According to r2SCAN, a (001)-oriented orthorhombic Ca₃InP₃ surface [Pnma, no. 62] (Ca-terminated, with Ca and P beneath) has an outer atoms move out from slab middle (Ca) of -0.32 Å.
At the r²SCAN+rVV10 level, a (011)-oriented triclinic C₆H₄AgN₅ surface [P1̄, no. 2] (H-terminated, with CH, CH, C and CN beneath) shows a surface energy of 0.13 J/m2.
At the r2SCAN level, a (110)-oriented tetragonal Fe₈Al surface [I4/mmm, no. 139] (Fe₂Al-terminated, with 3 Fe beneath) shows a work function of 4.75 eV.
At the r2SCAN level, a (100)-oriented delta-NbNi₃ surface (NbNi₃-terminated, with NbNi₃ beneath) shows a surface energy of 2.38 J/m2.
At the r²SCAN+rVV10 level, the (110) surface of La3Au3Bi4 [I-43d] (ending in LaAu over Bi, from the bulk band edges) shows an electron affinity of 3.53 eV.
According to r²SCAN+rVV10, rhombohedral La₄N₃ [R3̄m, no. 166] has a net magnetic moment of 0.07 μB/atom.
According to r2SCAN, the (100) surface of monoclinic AlNbO4 [C2/m] (ending in O over Nb) has an outer atoms move out from slab middle (O) of -0.18 Å.
At the r2SCAN level, a (001)-oriented delta′-SrSiO₃ surface [P2₁/c, no. 14] (O-terminated, with SrO beneath) shows a surface energy of 0.90 J/m2.
According to HSE06, Oᵢ in orthorhombic ordered Cd₀.₅Zn₀.₅O [Pna2₁, no. 33] has a transition level above valence band (+1/0) of 0.74 eV and a transition level below conduction band (+1/0) of 0.86 eV.
According to r²SCAN+rVV10 with HSE06 band edges, Ge on Cd's site in Cd2GeSiAs4 [I-4] (site 2a at 0 0 0) has an emission width at 300 K (electron capture at charge +2) of 0.22 eV.
At the r2SCAN level, a (0001)-oriented trigonal Sc₁₀Ge₆C surface [P3̄1m, no. 162] (terminated by 3 Ge, with 3 Sc beneath) shows a work function of 4.38 eV.
At the r²SCAN with HSE06 band edges level, interstitial Ta in TbTaO4 [C2/c] (remark: further charges may be stable; 4f levels left out) shows a transition level above valence band (+5/+3) of 2.99 eV, a transition level below conduction band (+5/+3) of 2.72 eV, a transition level above valence band (+3/+2) of 3.61 eV, a transition level below conduction band (+3/+2) of 2.09 eV, a transition level above valence band (+2/+1) of 3.63 eV and a transition level below conduction band (+2/+1) of 2.08 eV.